First-principles data

amorphous-phase InGaZnO₄, O atom (neighbours Ga at 1.90 Å (which has 5 O), Zn at 1.98 Å (3 O), In at 2.19 Å (4 O), In at 2.42 Å (4 O); 2.84 Å from the defect) at an O vacancy (charge +1; the missing O was bonded to 2 In, 1 Ga and 1 Zn; nearest metals Zn at 2.2 Å, In at 2.2 Å, In at 2.4 Å, Ga at 2.8 Å and Zn at 3.2 Å) by HSE06 on r2SCAN geometries (remark: not checked against measurements; a learned potential made the glass; it may ionize in a larger cell; this form is never the stable one in HSE06) → ¹⁷O isotropic hyperfine coupling constant -115 MHz, principal ¹⁷O HFCC (smallest in magnitude) -104 MHz, principal ¹⁷O HFCC (middle in magnitude) -104 MHz, largest-magnitude principal component of the oxygen-17 hyperfine interaction -138 MHz